Calculated properties

Compound & Symmetry & Case & Method & Remark & Result \\
\hline
In3Ga5As8 & Fmm2 & Sb substituting for As (next to 4 Ga), 1 in 16 & r²SCAN & - & unit-cell parameter a 8.288 angstrom; unit cell dimension b 8.291 angstrom; lattice parameter c 23.45 angstrom; mean dopant-site bond length (CN = 4) 2.614 angstrom; ΔV/V (per-atom volumes) 1.513 % \\
trigonal GaBNP & P3m1 & (11-20) surface, 9.5 Å film & LDA & doubtful: it includes the strain energy of another functional's geometry & specific surface energy 1.29 J m-2 \\
hexagonal SrRhAs & P6_3/mmc & neutral interstitial strontium (Sr(i)), 24-atom cell, from the pure elements & PET-OMat-S (machine-learned potential) & - & E_form 2.94 eV \\
Ruddlesden-Popper Ba2SnO4 & I4/mmm & sodium replacing barium (Na(Ba)), 1 in 10 & r²SCAN+D3(BJ)-ATM & - & total spin magnetic moment of the cell 1 μ_B; largest on-site spin moment 0.121 μ_B \\
tetragonal Ba2LaRh & P4/nmm & (100) surface, 12.3 Å film & HSE06 & - & calculated band gap Eg 0.00 eV \\
monoclinic BaIrO3 & C2/c & bismuth replacing barium (Bi(Ba)) (10-fold site), 1 in 6 & TM & doubtful: it includes the strain energy of another functional's geometry & substitutional energy 4.17 eV \\
Rb2TlBr3 & Immm & (010) surface, 10.1 Å film & AM05 & - & VBM depth below vacuum 5.20 eV \\
tetragonal ScHfAu4 & P4/mmm & - & HSE06 & - & calculated band gap Eg 0.00 eV \\
rhombohedral HfTaNb2C4 & R3m & oxygen replacing carbon (O(C)) (next to 3 Hf and 3 Nb), 1 in 16 & HSE06 & - & substitutional energy -2.98 eV \\
Ag3Br3Cl2 & Cm & - & r²SCAN & - & mass density 4.952 g/cm3; mean nearest-neighbour (NN) spacing 2.531 angstrom; unit-cell parameter a 11.58 angstrom; unit cell dimension b 6.264 angstrom; lattice parameter c 8.224 angstrom; lattice angle β of the conventional cell 134.5 degrees \\
cubic MgZrRhGa & F-43m & - & MS0 & - & volume 16.9 Å³ per atom \\
tetragonal Mg4VO5 & I4/m & (001) surface, 8.5 Å film & rMS-RPBEl & not the ground state & net spin moment 0.30 μB per atom \\
FeSi2 & Fm-3m & (110) surface, 7.6 Å film & WC & doubtful: it includes the strain energy of another functional's geometry & specific surface energy 1.69 J m-2 \\
monoclinic ScSb5Se3Te6 & Cm & isolated sheet, 2 layers & MACE-MPA-0+D3(BJ) (machine-learned potential) & - & cleavage energy Ecl 0.42 J m-2 \\
tetragonal MnAlSi & P4/nmm & (001) surface, 11.4 Å film & v2-sregTM & - & work function φ 4.76 eV \\
TaWSe2Te2 & P3m1 & neutral Ta vacancy (next to 3 Se and 3 Te), 36-atom cell & rVV10 & - & density of states N(E) averaged over approximately EF ± 0.4 eV 0.396 states/eV per atom \\
orthorhombic SrLaAgSSe2 & Cmcm & arsenic replacing selenium (As(Se)), 1 in 12 & GGA-PBEsol & doubtful & total spin magnetic moment of the cell 0.333 μ_B; largest on-site spin moment 0.108 μ_B \\
triclinic SrV4O10 & P-1 & palladium replacing vanadium (Pd(V)) (site 2 of 4), 1 in 8 & HSE06 & - & substitutional energy 8.30 eV \\
CuAlSTe & Cc & I substituting for Te, 1 in 10 & r²SCAN & - & substitutional energy 1.88 eV \\
hexagonal KMnCO3F & P-6c2 & - & PBEsol+DMFT & not the ground state & largest screened d-shell local moment in the paramagnetic phase 4.879 μ_B; largest instantaneous d-shell moment m_inst 4.891 μ_B \\
orthorhombic Sn2Ge3SiN8 & Imm2 & neutral tin monovacancy (V(Sn)), 28-atom cell & WC & - & total spin magnetic moment of the cell 4 μ_B; largest on-site spin moment 0.663 μ_B \\
monoclinic RbNa4I5 & C2/m & - & HSE06 & - & volume 37.6 Å³ per atom \\
Ag12AlGa5 & P-62m & - & PET-OMat-S (machine-learned potential) & - & volume 17.3 Å³ per atom \\
orthorhombic TaRu & Cmmm & - & v2-sregTM & - & density of states N(E) averaged over approximately EF ± 0.2 eV 0.857 states/eV per atom; average band velocity magnitude at EF 4.481 10⁵ m/s \\
triclinic Ta2Pt3S2Se8 & P-1 & antimony replacing tantalum (Sb(Ta)), 1 in 4 & HSE06+D3(BJ) & - & substitutional energy 2.59 eV \\
monoclinic YCu6Ga6 & C2/m & zinc replacing gallium (Zn(Ga)) (site 3 of 3), 1 in 12 & SG4 & - & density of states N(E) averaged over approximately EF ± 0.4 eV 0.264 states/eV per atom \\
monoclinic Ti4RuNi3Si4 & Pm & neutral silicon monovacancy (V(Si)) (site 4 of 4), 24-atom cell & TM & - & density of states N(E) averaged over approximately EF ± 0.4 eV 0.771 states/eV per atom \\
D022 TaPd3 & - & molybdenum replacing palladium (Mo(Pd)) (site 1 of 2), 1 in 27 & OFR2 & - & density of states N(E) averaged over approximately EF ± 0.4 eV 0.480 states/eV per atom \\
orthorhombic TaW2Mo & Imm2 & - & GGA-PBEsol & - & density of states N(E) averaged over approximately EF ± 0.4 eV 0.424 states/eV per atom \\
La8Ag2Al & C2/m & (110) surface, 4.9 Å film & r²SCAN-L & - & density of states N(E) averaged over approximately EF ± 0.2 eV 1.778 states/eV per atom \\
tetragonal MgHf4Zr5 & P4/mmm & (110) surface, 8.9 Å film & r²SCAN & - & specific surface energy 1.57 J m-2 \\
tetragonal Hf5Mn4Ga & P4/mmm & (110) surface, 6.7 Å film & GGA-PBEsol & - & density of states N(E) averaged over approximately EF ± 0.2 eV 1.091 states/eV per atom; spin polarization around the Fermi energy -47.48 %; largest on-site spin moment 2.388 μ_B \\